Si (110) [Fd-3m] with a TlBiS2 (01-12) [R-3m] overlayer, lattice match 2
functional: r2SCAN+rVV10 with HSE06 band edges
E_v(TlBiS2) - E_v(Si): -0.0861 eV
E_c(TlBiS2) - E_c(Si): -0.805 eV

Sb2S3 (100) [Pnma] with an Y3Ge4 (001) [Cmcm] overlayer
functional: r2SCAN+rVV10
shortest distance across the interface: 2.25 Å
interfacial dipole energy: -1.19 eV

Ca3SiO (001) [Pnma] with a W (110) [Im-3m] overlayer
functional: r2SCAN+rVV10
shortest distance across the interface: 2.99 Å
interfacial dipole energy: 2.54 eV

Cu3Au (100) [Pm-3m]/MgO (100) [Fm-3m] contact
functional: r2SCAN+rVV10 with HSE06 band edges
remark: this method failed a lab check: a barrier's change between two metals on one substrate
Schottky barrier Φ_n: 2.96 eV
Schottky barrier Φ_p: 3.73 eV

amorphous SiO2/HfO2 with an oxide layer of 75% Li and 25% Ca
functional: r²SCAN
remark: a learned potential made the glass
ΔV_T: -0.872 V
increase in total thickness (Δd): 1.22 Å
relative energy per cation (crystalline oxide = 0): -0.686 eV

ScGe2 (010) [Cmcm]/CaMg2N2 (10-11) [P-3m1] contact
functional: r2SCAN+rVV10 with HSE06 band edges
remark: this method failed a lab check: a barrier's change between two metals on one substrate
Schottky barrier Φ_n: 2.52 eV
Schottky barrier Φ_p: 0.784 eV

BaMoO4 (001) [I4_1/a] with an Au (100) [Fm-3m] overlayer
functional: r2SCAN+rVV10
remark: this method failed a lab check: work of separation
work of separation: 0.543 J/m²

P21/m TiS3(001) on Fm-3m NaBr(110)
functional: r2SCAN+rVV10 with HSE06 band edges
E_v(TiS3) - E_v(NaBr): 1.05 eV
E_c(TiS3) - E_c(NaBr): -3.20 eV

Ca4Bi2O (001) [I4/mmm] with a BAs (100) [F-43m] overlayer
functional: r2SCAN+rVV10
shortest distance across the interface: 2.73 Å

bilayer AgCN2H3
functional: r2SCAN+rVV10
work of separation: 0.365 J/m²
in-plane interlayer spring constant per unit area (k_∥): 16.6 GPa/nm
interlayer gap d_gap (nucleus to nucleus): 1.79 Å

MnPt (110) [P4/mmm]/TlInS2 (10-10) [P6_3/mmc] contact
functional: r2SCAN+rVV10 with HSE06 band edges
remark: this method failed a lab check: a barrier's change between two metals on one substrate
Schottky barrier Φ_n: 0.269 eV
Schottky barrier Φ_p: 0.514 eV

Hf3Rh2C2 (space group P-3m1)
functional: r²SCAN
bulk modulus B: 198 GPa

BN (110) [F-43m] with a Mg2Si (110) [Fm-3m] overlayer
functional: r2SCAN+rVV10 with HSE06 band edges
E_v(Mg2Si) - E_v(BN): 2.64 eV
E_c(Mg2Si) - E_c(BN): -2.62 eV

In0.1875Al0.25Ga0.5625As/GaAs heterojunction, coherently strained to (001)-oriented GaAs
functional: HSE06 + spin-orbit coupling
E_c(GaAs) - E_c(In0.1875Al0.25Ga0.5625As): -0.0614 eV
E_v(In0.1875Al0.25Ga0.5625As) - E_v(GaAs): -0.0635 eV
computed bandgap of In0.1875Al0.25Ga0.5625As: 1.43 eV
computed bandgap of GaAs: 1.30 eV

RuGa2 (001) [Fddd] with a NiSb (0001) [P6_3/mmc] overlayer
functional: r2SCAN+rVV10
shortest distance across the interface: 2.30 Å
interfacial dipole energy: -0.0167 eV

CuGaS2 (101) [I-42d] with a CaSnF6 (01-12) [R-3] overlayer
functional: r2SCAN+rVV10 with HSE06 band edges
E_v(CaSnF6) - E_v(CuGaS2): -6.09 eV
E_c(CaSnF6) - E_c(CuGaS2): -0.307 eV

Ag (001) bonded to TiO2-ended BaTiO3 (001)
functional: r2SCAN+rVV10 with HSE06 band edges
Schottky barrier Φ_n: 0.0139 eV

Ru (10-10) [P6_3/mmc] with a SrMg (100) [Pm-3m] overlayer, lattice match 4
functional: r2SCAN+rVV10
work of separation: 3.23 J/m²
shortest distance across the interface: 2.52 Å
junction contact potential: -1.40 eV

F-43m AlP(110) on Pmc21 AlInN2(100) [wurtzite (11-20)]
functional: r2SCAN+rVV10
work of separation: 1.74 J/m²
shortest distance across the interface: 1.81 Å
interfacial dipole energy: 1.48 eV

Ag2SeO4 (001) [Fddd] with a TaN (10-10) [P-62m] overlayer
functional: r2SCAN+rVV10
shortest distance across the interface: 2.04 Å

Cu2O (111) [Pn-3m] with an Ag2SO4 (001) [Fddd] overlayer
functional: r2SCAN+rVV10
work of separation: 1.37 J/m²
shortest distance across the interface: 1.88 Å
interfacial dipole energy: -0.337 eV

Ge (111) [Fd-3m] with a LaNbO4 (22-1) [C2/c] overlayer
functional: r2SCAN+rVV10
work of separation: 1.09 J/m²
shortest distance across the interface: 1.84 Å
interfacial dipole energy: -0.752 eV

La4Ti3O12 (01-12) [R-3] with a MnGa (101) [P4/mmm] overlayer
functional: r2SCAN+rVV10
remark: this method failed a lab check: work of separation
work of separation: 1.10 J/m²

MgO (100) [Fm-3m] with a Ba3P4 (010) [Fdd2] overlayer, lattice match 2
functional: r2SCAN+rVV10 with HSE06 band edges
E_v(Ba3P4) - E_v(MgO): 2.96 eV
E_c(Ba3P4) - E_c(MgO): -2.66 eV